DFT results

Calculations on Rb2O4ICl (C2/m, monoclinic) with HSE yield a mixing energy relative to RbO2Cl and RbO2I in the Cmcm structure of 15.69 meV per atom.